PBEsol predicts that In2AgLiSe3S (P1) has a conduction-band effective mass of 0.12 m_0. PET-OMat-S+D3(BJ) (machine-learned potential) gives ZnKCsSiTe4 (I222) a Hill shear modulus of 11.11 GPa, a polycrystalline Young's modulus (Hill) of 28.45 GPa, a maximum phonon frequency at Γ (simulation cell) of 353.0 cm⁻¹, an enthalpy of mixing ΔH_mix from the I-42m end members Cs2ZnSiTe4 and K2ZnSiTe4 of 11.43 meV atom⁻¹, an isotropic Poisson ratio (VRH) of 0.280 and a longitudinal sound velocity vl (polycrystalline) of 2.745 km/s.